- Ba4AlGaTe8 in No. 6: GAM ΔH_f -0.89 eV per atom
- Zr2C in No. 164: HSEsol D(E) averaged from about 0.2 eV below to about 0.2 eV above E_F 0.398 states/eV per atom
- Mg4BiSbN6 in No. 8: HLE17 electron band mass 0.28 m_e
- SrMg2Hf2O7 in No. 139: r2SCAN directional harmonic mean hole mass ⟨1/m_h*⟩⁻¹ 1.659 m_e
- In3Al2N2P3 in R3m: r²SCAN+D4 ΔH_f -0.38 eV per atom
- Hg3NBr3 in No. 6, on the lattice of Hg3NI3: PBEsol frequency of the lowest Γ-point optical mode (negative values denote imaginary frequencies) 16.91 cm⁻¹
- CsK3H3Br in No. 47: PET-MAD-S 1.6 (machine-learned potential) bulk elastic modulus 13 GPa
- In2SnGeAs2 in P1: r2SCAN ΔH_f 0.02 eV per atom
- InAl5Sb6 in C222: PET-OMat-S+D3(BJ) (machine-learned potential) lattice thermal conductivity at 300 K, averaged over x, y and z 15.31 W m-1 K-1, isotopically pure lattice thermal conductivity κ_pure at 300 K, averaged over x, y and z 15.44 W m-1 K-1
- V3Ru in No. 71: HSEsol+SOC cell volume per atom 12.7 Å3/atom
- TiNbC2 in P-6m2: PBEsol D(E) averaged from about 0.2 eV below to about 0.2 eV above E_F 0.291 states/eV per atom, average Fermi velocity 5.833 10⁵ m/s, ħω_p (directional average) 4.748 eV, unscreened plasma energy in the basal plane 3.661 eV, c-axis Drude plasma frequency 6.390 eV, ρ_0λ averaged over transport directions 13.56 10⁻¹⁶ Ω m²
- MgRhPdZn in No. 216: PBEsol frequency of the lowest Γ-point optical mode (negative values denote imaginary frequencies) 161.2 cm⁻¹
- Ti3Ru in No. 71, +2% biaxial strain in the (001) plane, other dimensions held: r2SCAN frequency of the lowest Γ-point optical mode (negative values denote imaginary frequencies) 164.5 cm⁻¹
- ordered Cs0.5Rb1.5S in No. 115: PBEsol bulk elastic modulus 17 GPa
- ScGaAlN3 in No. 107, +4.5% biaxial strain in the (110) plane: HSE06 calculated electronic band gap 2.05 eV
- In2Al2P3Sb in No. 8: r2SCAN electron band mass 0.15 m_e
- BaTiF6 in No. 225: vdW-DF-cx calculated electronic band gap 5.02 eV
- Nb2Ta2GeSi in No. 99: r2SCAN D(E) averaged from about 0.2 eV below to about 0.2 eV above E_F 0.502 states/eV per atom
- Li2PdSb in No. 216: r2SCAN electron-phonon mass enhancement parameter λ 0.440, 300 K electron mean free path 8.823 nm
- 1T-NbSe2 in No. 164, +1.5% uniaxial strain along [1-100]: HSE06+D3(BJ) D(E) averaged from about 0.2 eV below to about 0.2 eV above E_F 0.436 states/eV per atom, average Fermi velocity 6.147 10⁵ m/s, ΔE vs. the undeformed cell 2.298 meV atom⁻¹, axial stress under uniaxial loading (tensile positive) 2.189 GPa
- ordered FeAl1.5Ga0.5 in No. 5, +0.5% biaxial strain in the (001) plane: r2SCAN (remark: without LO-TO splitting) highest Γ-point phonon frequency 491 cm⁻¹
- Tl2BaSn2Te4 in No. 12: PBEsol Hill-averaged shear modulus G_H 13.50 GPa, polycrystalline Young's modulus (Hill) 34.83 GPa, Voigt-Reuss-Hill Poisson ratio ν_VRH 0.290, longitudinal sound velocity v_l (polycrystalline) 2.570 km/s, polycrystalline shear wave velocity 1.396 km/s
- MgAgZn2 in No. 65: BEEF-vdW D(E) averaged from about 0.2 eV below to about 0.2 eV above E_F 0.304 states/eV per atom, average Fermi velocity 10.58 10⁵ m/s
- LaPdP in No. 109: HSE06 calculated electronic band gap 0.00 eV
- hcp Ti: PBEsol ρ_0λ along c 9.810 10⁻¹⁶ Ω m²
- Cd2Si2PSbAs2 in No. 5: r²SCAN+SOC ΔH_f -0.15 eV per atom
- CsRbSF6 in No. 156: PBEsol (remark: doubtful) directional harmonic mean hole mass ⟨1/m_h*⟩⁻¹ 3.780 m_e
- Ir2PdZn3 in No. 123: HSE06 cell volume per atom 13.8 Å3/atom
- InTe in Fm-3m, -3% uniaxial strain along [111]: CHGNet 0.3.0 (machine-learned potential) ΔE vs. the undeformed cell 0.014 meV atom⁻¹, axial stress under uniaxial loading (tensile positive) -0.023 GPa
- In4N3As in P3m1, -1.2% uniaxial strain along [0001]: LDA calculated electronic band gap 0.00 eV
- Sc4AlGaN2 in No. 187: optB86b-vdW D(E) averaged from about 0.2 eV below to about 0.2 eV above E_F 0.554 states/eV per atom
- Sc2TiRu3Si3 in No. 38: LAK cell volume per atom 15.3 Å3/atom